Calculations on tetragonal GaZn2Ca3 (P4/mmm) with PBEsol yield a mean density of states in a window of roughly ±0.2 eV centred on E_F of 0.524 states/eV per atom, an isotropic shear modulus μ (Hill approximation) of 26.83 GPa, a Hill-averaged Young's modulus of 65.46 GPa, an elastic stiffness c11 of 57.80 GPa, an elastic stiffness c12 of 31.70 GPa and an elastic stiffness c13 of 26.77 GPa.
With PBEsol, we obtain for tetragonal AlRbTe2 (I4/mcm) an atomic volume of 33 Å³ per atom.
With BEEF-vdW, we obtain for TaNi6In (P4/mmm) a mean density of states in a window of roughly ±0.2 eV centred on E_F of 0.191 states/eV per atom.
Calculations on ErInCu4 (F-43m) (on the lattice of ErAuCu4) with mBEEF yield a calculated bandgap energy of 0.0 eV.